First-principles data

The band of the bend of SiH bonded to three Si (6 modes per cell) at the reacting site after the step SiH2Cl2(g) → SiHCl2* + H* (at two neighbouring top atoms (bare Si and bare Si)) on otherwise H-covered Si(111) (1.2 nm² cell) was studied in PBEsol (remark: not checked against measurements; the product may have lower forms; rough, from few k-points), where its infrared intensity per cell, sum of the two in-plane polarizations equals 1900 km/mol. The band of the rock of CH3 bonded to N (the 2nd highest in wavenumber of 4 such; 2 modes per cell) at the reacting site before the step O-H* + O-SiMe2(NMe2)* → (O)2SiMe2* + HNMe2 (earlier: SiMe2(NMe2)2 binds at O-H and loses NMe2 as HNMe2) on amorphous SiO2 with 4.1 OH per nm² (1.5 nm² cell) was studied in PBEsol (remark: not checked against measurements; one small patch, and a learned potential made the glass), where its infrared intensity per cell for polarization perpendicular to the surface equals 49 km/mol.